[HSE06] GaAl3B2P6 in #5, Cu_i× defect, supercell of 36 atoms: calculated widest gap near the Fermi level = 1.220 eV, calculated gap between filled and empty levels = 0.000 eV
[HSE06] Pd4Au4Bi, film with its surfaces parallel to the (100) planes, ~9 Å thick, indexed on the ordered crystal's axes, outermost Au replaced by Cu: calculated band gap = 0.00 eV
[HSE06] La2Rh3AuSb4 in #115, Rh_Sb× defect (site 3 of 3), supercell of 30 atoms: density of states within about 0.4 eV of the Fermi level = 0.433 states/eV per atom
[r²SCAN-L] Sc4Ru3Ga in #166, Ru_Sc× defect (next to 1 Ga, 7 Ru and 6 Sc), supercell size: 32 atoms, reference: pure elements (remark: doubtful: it includes the strain energy of another functional's geometry): formation energy = 2.08 eV
[PBEsol] ramsdellite TiO2, Y_Ti defect, substitution level 1/8: calculated gap between filled and empty levels = 0.254 eV
[HISS+SOC] TaNi2Al3 in #123: density of states within about 0.2 eV of the Fermi level = 0.257 states/eV per atom
[r2SCAN] GeC3 in #115: shear modulus (Hill average) = 242.8 GPa, Young's modulus (Hill average) = 558.0 GPa, Poisson's ratio (Hill average) = 0.149, longitudinal speed of sound in a polycrystal = 10.60 km/s, transverse speed of sound in a polycrystal = 6.806 km/s, elastic Debye temperature = 1086 K
[PBEsol] Co7P4 in #187, Co_P× defect (9-fold site), supercell of 33 atoms: density of states within about 0.4 eV of the Fermi level = 1.054 states/eV per atom, spin polarisation near the Fermi level = -31.50 %, net spin moment of the cell = 9.268 μB, largest spin moment on one atom = 2.082 μB
[PBEsol] TlMnAsI6 in #149, (11-20) face, 7.3 Å slab: calculated band gap = 1.63 eV
[HSE06] ZrTi2MoGe2 in #99: volume = 16.5 Å³ per atom
[optB88-vdW] IrRhCoCu in #156, (11-20) face, 4.0 Å slab: density of states within about 0.2 eV of the Fermi level = 1.351 states/eV per atom, spin polarisation near the Fermi level = -15.89 %, largest spin moment on one atom = 1.821 μB
[r2SCAN] Cu2SnTe3 in #44, (010) face, 19.3 Å slab: surface energy = 0.30 J/m²